Simulation summary

Q: What does r2SCAN+U give for the (100) surface plane of MnCrGeO₆ (space group P4₂nm, No. 102) (terminated by 3 O, with MnCrGe beneath, from the bulk band edges)?
A: The ionization potential is 8.02 eV.

Task: estimate the HSE result for the (001) surface plane of CrSnO₄ (space group P2₁/c, No. 14) (O-terminated, with O and CrSn beneath, from the bulk band edges).
Answer: ionization potential 8.01 eV

Task: estimate the r²SCAN result for the (111) surface plane of Ba₂LaTaO₆ (space group C2/m, No. 12) (O-terminated, with O and O beneath, from the bulk band edges).
Answer: ionization potential 5.62 eV

Task: estimate the HSE result for the (110) surface of MgAl4O7 (space group C2/c) (ending in O over Al, from the bulk band edges).
Answer: ionization potential 7.98 eV

Task: estimate the r2SCAN+rVV10 result for the (011) surface plane of C₁₂H₁₆CuN₄O₄ (space group P2₁/c, No. 14) (H-terminated, with 4 H (out of CH₄), C (out of CH₄) and C₂H beneath, from the bulk band edges).
Answer: ionization potential 4.08 eV

Task: estimate the HSE result for the (010) surface plane of Ag₂TeS₃ (space group Cmc2₁, No. 36) (Ag₂S₂-terminated, with S beneath, from the bulk band edges).
Answer: ionization potential 6.57 eV

Task: estimate the HSE result for the (100) surface plane of CsBeAsO₄ (space group Pna2₁, No. 33) (terminated by a half layer of Cs₂O₂, with BeAs, 2 O, O, O, 2 O, BeAs and Cs₂O₂ beneath, from the bulk band edges).
Answer: ionization potential 6.70 eV

Q: What does r²SCAN give for the (100) surface of HoPO4 (space group I41/amd) (ending in O over HoPO2, from the bulk band edges) (remark: 4f levels left out)?
A: The ionization potential is 8.04 eV.

Q: What does r²SCAN give for the (001) surface plane of ziesite (copper pyrovanadate) (Cu-terminated, with O beneath, from the bulk band edges)?
A: The ionization potential is 6.97 eV.

Q: What does r²SCAN give for the (100) surface plane of sinhalite (MgAlBO₄) (Mg-terminated, with 2 O beneath, from the bulk band edges)?
A: The ionization potential is 5.65 eV.

Q: What does HSE give for the (010) surface plane of MgGa₂F₆ (space group C2/c, No. 15) (terminated by 2 F, with 2 F and Mg beneath, from the bulk band edges)?
A: The ionization potential is 8.58 eV.

Q: What does r2SCAN+rVV10 give for the (010) surface plane of C₈H₉CoNO₆ (space group P1̄, No. 2) (H-terminated, with H, O and H beneath, from the bulk band edges)?
A: The ionization potential is 4.68 eV.

Task: estimate the r2SCAN+rVV10 result for the (001) surface plane of bismuth disulfide (space group C2/m, No. 12) (S-terminated, with Bi, S and S beneath, from the bulk band edges).
Answer: ionization potential 5.25 eV

Task: estimate the r2SCAN+rVV10 result for the (001) surface plane of potassium oxopentachlororhenate(V) (space group Pnma, No. 62) (Cl-terminated, with O, Cl and Cl beneath, from the bulk band edges).
Answer: ionization potential 5.63 eV

Q: What does HSE give for the (101̄7) surface plane of Ba₂La₂ZnW₂O₁₂ (space group R3̄, No. 148) (O-terminated, with O, O and O beneath, from the bulk band edges)?
A: The ionization potential is 7.39 eV.

Task: estimate the r2SCAN+rVV10 result for the (0001) surface plane of arsenic triselenide (space group P3̄m1, No. 164) (Se-terminated, with As beneath, from the bulk band edges).
Answer: ionization potential 5.29 eV

Task: estimate the HSE result for the (011̄2) surface plane of ZnIrF₆ (space group R3̄, No. 148) (F-terminated, with 2 F beneath, from the bulk band edges).
Answer: ionization potential 9.43 eV

Task: estimate the r2SCAN+U result for the (100) surface plane of Ga₂AlVO₆ (space group C2/c, No. 15) (Ga-terminated, with O beneath, from the bulk band edges).
Answer: ionization potential 6.33 eV

Q: What does HSE give for the (001) surface plane of Mg₅SeS₄ (space group I4/mmm, No. 139) (MgS-terminated, with MgS, MgS and MgS beneath, from the bulk band edges)?
A: The ionization potential is 5.76 eV.

Task: estimate the HSE result for the (101̄4) surface plane of ilmenite-type zinc metatitanate (space group R3̄, No. 148) (O-terminated, with 2 O beneath, from the bulk band edges).
Answer: ionization potential 8.35 eV

Task: estimate the r²SCAN result for the (001) surface plane of Ba₂Cu₂O₃ (space group C2/m, No. 12) (O-terminated, with Ba beneath, from the bulk band edges) (remark: The ionisation energy lies outside the usual range, so it may be wrong).
Answer: ionization potential 1.28 eV

Q: What does HSE give for the (010) surface of NH4Sn(SO4)F (space group P21/c) (ending in H over N, from the bulk band edges)?
A: The ionization potential is 6.08 eV.

Task: estimate the HSE result for the (101) surface plane of K₂FeP₂O₇ (space group P4̄2₁m, No. 113) (terminated by a half layer of O, with K, a half layer of O and PO beneath, from the bulk band edges).
Answer: ionization potential 5.17 eV

Q: What does r2SCAN+rVV10 give for the (110) surface of C8H8BF2LiN2O4 (space group P21/m) (ending in F over H (out of CH2), BO (out of BOF), F (out of NF), C, H, COH (out of COH3), CO (out of COH) and C2H, from the bulk band edges)?
A: The ionization potential is 7.98 eV.